Within vdW-DF2, Nb2C [P-3m1] (+2% biaxial strain in the (11-20) plane) is found to have a volume of 15 Å³ per atom. Within DFT-PBEsol, TaNiPt [#12] is found to have a density of states within about 0.4 eV of the Fermi level of 0.500 states/eV per atom. Within DFT (r2SCAN), L12 NbRu3 (+1.2% uniaxial strain along [110]) is found to have a density of 11.25 g/cm³, a mean distance to the nearest neighbour of 2.738 Å, a shortest distance from Nb to its first shell of neighbours of 2.738 Å, a longest distance from Nb to its first shell of neighbours of 2.773 Å and a mean transverse strain of -0.365 %. Within HSE12+SOC, LiZn2AlSe4 [I-4] is found to have a volume of 23 Å³ per atom. Within DFT-PBEsol, MoRu2Al6 [#69] is found to have a density of states within about 0.2 eV of the Fermi level of 0.707 states/eV per atom. AgCuHgGeS4 [#82] was studied in PET-MAD-S 1.6 (machine-learned potential), where its lowest optical phonon at the zone centre (negative if imaginary) equals 33.14 cm⁻¹. TaSiC2 [#156] (+1.6% biaxial strain in the (0001) plane, other dimensions held) was studied in DFT (r2SCAN), where its density of states within about 0.4 eV of the Fermi level equals 0.297 states/eV per atom, its energy relative to the unstrained cell equals 9.637 meV/atom and its mean in-plane stress, positive in tension equals 7.673 GPa. Ca3HfRh8 [#156] was studied in DFT (r2SCAN), where its theoretical band gap equals 0.0 eV.